Calculated properties

According to mBEEF, ScHf3C2Te2 (space group P3m1) has a density of states within about 0.2 eV of the Fermi level of 0.291 states/eV per atom.
At the LAK level, AlB3N3As (space group Pm) (remark: doubtful: it includes the strain energy of another functional's geometry) shows an energy of formation of -0.57 eV per atom.